First-principles data

Crystal, Space group, System, Theory, Result
Ni5PtZn6, Cmmm, -, r2SCAN, Ni-3d N(EF) per eV per Ni atom 0.31; Pt-5d N(EF) per eV per Pt atom 0.14; Zn-3d N(EF) per eV per Zn atom 0.009
ScMg2Ni, Cmcm, -, r2SCAN, avg. Bader charge (Sc) 1.30 e; avg. Bader charge (Ni) -3.36 e
VAuAl, P4/nmm, -, r2SCAN, d(log moment)/d(log volume) 7.57; bulk modulus (K) 118 GPa
VNi6Ir2, C2/m, 193Ir Mössbauer spectrum, r2SCAN, Ir Mössbauer isomer shift with respect to iridium metal 1.12 mm/s
CuZrI6, C2, -, r2SCAN+rVV10, total magnetic moment per atom 0.0 μB/atom
KSbO3, R-3, -, r2SCAN, stiffness matrix element C15 9.5 GPa
C26H24MnN6O2S2, P-1, -, r2SCAN+rVV10, ΔEf -0.1 eV atom⁻¹
Ca2RhAu, P4/mmm, -, r2SCAN, 4d-projected electron count per Rh site in the occupied bands 9.0; DOS-weighted average of E − EF over occupied Rh 4d states -1.65 eV; 5d-projected electron count per Au site in the occupied bands 9.9; DOS-weighted average of E − EF over occupied Au 5d states -4.79 eV
GdMoO4Cl, C2/m, -, r2SCAN, Pugh ratio (K/G) 3.58; longitudinal wave velocity 4.68 km/s; shear sound velocity 2.11 km/s; average speed of sound 2.38 km/s; θ_Debye 272 K; lower limit of lattice thermal conductivity 0.73 W m-1 K-1
La2ZrN2S2, I4/mmm, -, r2SCAN, 2p-projected electron count per N site in the occupied bands 4.1; occupied N 2p band centre relative to the VBM -2.33 eV; 3p-projected electron count per S site in the occupied bands 4.7; occupied S 3p band centre relative to the VBM -2.94 eV
YPu2I6, C2/m, -, HSE06, computed Eg 0.0 eV
Na3Co(CO3)(PO4), P2_1, -, r2SCAN+U, Vzz at the Co nucleus 9.63 ×10²¹ V/m²; EFG asymmetry parameter η at the Co site 0.18; size of the Co NMR quadrupolar coupling CQ 97.8 MHz; Co NQR frequency ν_NQR (highest line) 20.9 MHz; Vzz at the C nucleus 3.05 ×10²¹ V/m²; EFG asymmetry parameter η at the C site 0.05
Sc5Co4Si10, P4/mbm, -, r2SCAN, Sc-3d N(EF) per eV per Sc atom 0.58; Co-3d N(EF) per eV per Co atom 0.60; Si-3p N(EF) per eV per Si atom 0.20
Hf2TiZnN, P4/mmm, -, r2SCAN, density of states at the Fermi level with spin-orbit coupling 0.48 per eV per atom; SOC-corrected cohesive energy 5.48 eV atom⁻¹
Sc6CuAu5, Cmmm, -, r2SCAN, worst-axis ρ0λ 14.6 ×10⁻¹⁶ Ω m²
CeSbN, P4/nmm, -, r2SCAN, imaginary part of the dielectric constant due to interband transitions at 3 eV 8.8; imaginary part of the dielectric constant due to interband transitions at 5 eV 6.8
CsPu2Br6, C2/m, -, r2SCAN+rVV10, electron effective mass me* along the b direction 11 m₀; electron m* (∥ a) 28 m₀
CrGeOS, Imm2, -, r2SCAN+rVV10, Vzz at the S nucleus -0.78 ×10²¹ V/m²; EFG asymmetry parameter η at the S site 0.54; size of the S NMR quadrupolar coupling CQ 1.31 MHz; S NQR frequency ν_NQR (highest line) 0.688 MHz
C13H14BrN3O2, P-1, -, r2SCAN+rVV10 shifted to the HSE06 gap, index of refraction at 36° to the a-axis for a wavelength of 589 nm 1.57; refractive index for 589 nm light polarised at an angle of 33° to the b-axis 1.79; 589 nm refractive index for polarization 37° off the c-axis 1.93
Ti2Pd4Au3, C2/m, -, r2SCAN, elastic shear modulus 61.3 GPa; Young's modulus 165 GPa; negative ratio of transverse to axial strain 0.35; mass density 13.1 g/cm³; bulk modulus (K) 181 GPa; universal anisotropy index A^U 1.0
Cu9GaAl2, P4/mmm, -, r2SCAN, elastic shear modulus 45.5 GPa; Young's modulus 124 GPa; negative ratio of transverse to axial strain 0.36; mass density 7.96 g/cm³; bulk modulus (K) 150 GPa; universal anisotropy index A^U 6.1
Ca6Sn2NH, Fm-3m, -, r2SCAN, cell volume per atom 24 Å³/atom
La2MgPt3P4, P-4m2, -, r2SCAN, absorptive part ε2 of the interband dielectric function averaged from 800 to 2500 nm 26
Y2Pd2Ge, C2/c, -, r2SCAN, unscreened plasma frequency 1.84 eV; Fermi-surface rms average of vF 2.91 ×10⁵ m/s; λ × ρ0 44.9 ×10⁻¹⁶ Ω m²; minimum plasma energy ħω_p 1.62 eV; maximum plasma energy ħω_p 2.01 eV; ρ × λ (best axis) 39.4 ×10⁻¹⁶ Ω m²